Calculated properties

Calculations on N3Nb2Zr in P-3m1, #164 with PET-OMat-S (machine-learned potential) yield a cell volume per atom of 11.4 Å3/atom.
Calculations on MoN6Nb2Ta2Ti in P-6, #174 with SevenNet-0 (machine-learned potential) (remark: without LO-TO splitting) yield a top zone-centre optical mode of 566 cm^-1.
Calculations on ordered HgS0.5Se0.5 in Cm, #8 with Stillinger-Weber (force field) yield a B0 of 59 GPa.
Calculations on ordered MnSe0.5Te0.5 in P-6m2, #187 with PET-OMat-S (machine-learned potential) yield an elastic modulus C44 of 21.25 GPa, a Poisson's ratio (Hill) of 0.223, a longitudinal wave speed cL in a polycrystal of 3.081 km s⁻¹, a polycrystalline shear wave velocity of 1.839 km s⁻¹ and a Debye temperature from elastic constants of 219.0 K.
With GGA-PBE, we obtain for HfZr2NbO8 in Pmm2 (remark: doubtful) an electronic density of states near the Fermi level (within about 0.4 eV) of 0.261 states/eV per atom.
Calculations on Ge4PbSi7 in Cm, #8 with SevenNet-0 (machine-learned potential) yield a cell volume per atom of 23.2 Å3/atom.
With LDA, we obtain for ZnSiN2 in P-6m2 an electronic density of states near the Fermi level (within about 0.2 eV) of 0.263 states/eV per atom, a ⟨vF⟩ of 5.338 10⁵ m/s, an elastic modulus C11 of 255.8 GPa, an elastic modulus C12 of 469.7 GPa, an elastic modulus C13 of 11.29 GPa and an elastic modulus C33 of 179.8 GPa.
With Buckingham (force field), we obtain for titanium(IV) oxide-B (+1.2% uniaxial strain along [001]) an E(ε) − E(0) of 0.822 meV atom⁻¹ and a uniaxial tensile stress (negative in compression) of 1.922 GPa.